Task: estimate the r²SCAN result for Mn2PtAu6 [C2/m].
Answer: average QTAIM atomic volume of Mn 10.9 Å³, average QTAIM atomic volume of Pt 18.5 Å³ and average QTAIM atomic volume of Au 18.4 Å³

Task: estimate the r2SCAN+rVV10 result for BiN2F3 [P21/m].
Answer: average QTAIM atomic volume of Bi 19.2 Å³, average QTAIM atomic volume of N 17.6 Å³ and average QTAIM atomic volume of F 16.0 Å³

Task: estimate the r2SCAN+rVV10 result for Cs2YCuI6 [C2/m].
Answer: average QTAIM atomic volume of Cs 40.5 Å³, average QTAIM atomic volume of Y 15.9 Å³, average QTAIM atomic volume of Cu 15.6 Å³ and average QTAIM atomic volume of I 49.1 Å³

Task: estimate the r²SCAN result for Ca6Pt3Ag [P21/m].
Answer: average QTAIM atomic volume of Ca 16.4 Å³, average QTAIM atomic volume of Pt 44.6 Å³ and average QTAIM atomic volume of Ag 38.4 Å³

Q: What does r²SCAN give for SrRh2InGe [P4/nmm]?
A: The average QTAIM atomic volume of Sr is 17.8 Å³, the average QTAIM atomic volume of Rh is 22.4 Å³, the average QTAIM atomic volume of In is 20.5 Å³ and the average QTAIM atomic volume of Ge is 17.4 Å³.

Q: What does r²SCAN give for CaAu10Ga2 [Fmmm]?
A: The average QTAIM atomic volume of Ca is 13.9 Å³, the average QTAIM atomic volume of Au is 20.8 Å³ and the average QTAIM atomic volume of Ga is 11.7 Å³.

Q: What does r²SCAN give for MgRh5 [Cm]?
A: The average QTAIM atomic volume of Mg is 5.0 Å³ and the average QTAIM atomic volume of Rh is 15.9 Å³.

Q: What does r²SCAN give for Ag6Zn7 [R-3m]?
A: The average QTAIM atomic volume of Ag is 18.0 Å³ and the average QTAIM atomic volume of Zn is 13.2 Å³.

Task: estimate the r²SCAN result for NaGdS2 [R-3m].
Answer: average QTAIM atomic volume of Na 9.4 Å³, average QTAIM atomic volume of Gd 16.6 Å³ and average QTAIM atomic volume of S 33.4 Å³

Q: What does r²SCAN give for La2NiGeN [P21/m]?
A: The average QTAIM atomic volume of La is 22.2 Å³, the average QTAIM atomic volume of Ni is 16.2 Å³, the average QTAIM atomic volume of Ge is 29.1 Å³ and the average QTAIM atomic volume of N is 14.9 Å³.

Q: What does r²SCAN give for ThSc3Ru4 [R-3m]?
A: The average QTAIM atomic volume of Th is 20.0 Å³, the average QTAIM atomic volume of Sc is 10.2 Å³ and the average QTAIM atomic volume of Ru is 22.5 Å³.

Q: What does r²SCAN give for L12 ZrIr3?
A: The average QTAIM atomic volume of Zr is 10.9 Å³ and the average QTAIM atomic volume of Ir is 17.0 Å³.

Task: estimate the r²SCAN result for FeCo2Ir [Fm-3m].
Answer: average QTAIM atomic volume of Fe 10.5 Å³, average QTAIM atomic volume of Co 10.5 Å³ and average QTAIM atomic volume of Ir 18.0 Å³

Q: What does r²SCAN give for Ca3CrN3 [Cmcm]?
A: The average QTAIM atomic volume of Ca is 13.0 Å³, the average QTAIM atomic volume of Cr is 15.9 Å³ and the average QTAIM atomic volume of N is 17.7 Å³.

Task: estimate the r2SCAN+U+rVV10 result for Tl2Fe2Br7 [Cm].
Answer: average QTAIM atomic volume of Tl 32.6 Å³, average QTAIM atomic volume of Fe 15.0 Å³ and average QTAIM atomic volume of Br 39.1 Å³

Task: estimate the r²SCAN result for Nd3BeCrS7 [P63].
Answer: average QTAIM atomic volume of Nd 18.9 Å³, average QTAIM atomic volume of Be 2.0 Å³, average QTAIM atomic volume of Cr 9.5 Å³ and average QTAIM atomic volume of S 27.0 Å³

Q: What does r²SCAN give for Sr3CeTh2N6 [C2/m]?
A: The average QTAIM atomic volume of Sr is 17.9 Å³, the average QTAIM atomic volume of Ce is 17.3 Å³, the average QTAIM atomic volume of Th is 19.4 Å³ and the average QTAIM atomic volume of N is 17.5 Å³.

Q: What does r2SCAN+rVV10 give for NH4LuCl4 [C2/c]?
A: The average QTAIM atomic volume of N is 15.0 Å³, the average QTAIM atomic volume of H is 3.0 Å³, the average QTAIM atomic volume of Lu is 13.5 Å³ and the average QTAIM atomic volume of Cl is 32.4 Å³.

Q: What does r²SCAN give for LaMgSi [P4/nmm]?
A: The average QTAIM atomic volume of La is 27.0 Å³, the average QTAIM atomic volume of Mg is 6.9 Å³ and the average QTAIM atomic volume of Si is 39.2 Å³.

Task: estimate the r²SCAN result for Nb4InC2Se [P-6m2].
Answer: average QTAIM atomic volume of Nb 13.5 Å³, average QTAIM atomic volume of In 24.1 Å³, average QTAIM atomic volume of C 11.7 Å³ and average QTAIM atomic volume of Se 20.5 Å³

Q: What does r²SCAN give for LiH2PO3 [Pna21]?
A: The average QTAIM atomic volume of Li is 3.1 Å³, the average QTAIM atomic volume of H is 5.6 Å³, the average QTAIM atomic volume of P is 3.8 Å³ and the average QTAIM atomic volume of O is 17.9 Å³.

Task: estimate the r²SCAN result for Ni5Pd5Pt2 [C2/m].
Answer: average QTAIM atomic volume of Ni 10.6 Å³, average QTAIM atomic volume of Pd 14.7 Å³ and average QTAIM atomic volume of Pt 16.9 Å³

Task: estimate the r²SCAN result for AgGaAl2 [C2/c].
Answer: average QTAIM atomic volume of Ag 20.7 Å³, average QTAIM atomic volume of Ga 19.2 Å³ and average QTAIM atomic volume of Al 13.2 Å³

Task: estimate the r2SCAN+rVV10 result for Ba4HgI5 [Immm].
Answer: average QTAIM atomic volume of Ba 30.9 Å³, average QTAIM atomic volume of Hg 57.2 Å³ and average QTAIM atomic volume of I 56.0 Å³